Compound & Symmetry & Functional & Magnetic anisotropy energy density K (self-consistent GGA-PBE) [MJ/m³] & Anisotropy energy per magnetic atom calculated self-consistently with PBE [meV] \\
\hline
Bi2MnSc & P-3m1 & PBE with spin-orbit coupling, self-consistent & 3.84 & 2.487 \\